tetragonal strontium tin oxide (I4/mcm), (100) surface, on: cation
functional: r²SCAN
E_ads (CO, metal/metalloid ion site): -0.27 eV

Cs2Pd(BrO3)6 (R-3), (10-11) surface, on: cation
functional: r²SCAN
E_ads (CO, metal/metalloid ion site): -0.13 eV
E_ads (H₂O, metal/metalloid ion site): -0.52 eV
E_ads(CO) − E_ads(H₂O) on a metal or metalloid ion: 0.39 eV